Simulation summary

crystal, theory, average Bader charge of Pb [e], average Bader charge of Zr [e], average Bader charge of P [e], average Bader charge of O [e]
NZP-type PbZr4(PO4)6, r²SCAN, 1.57, 2.82, 3.91, -1.51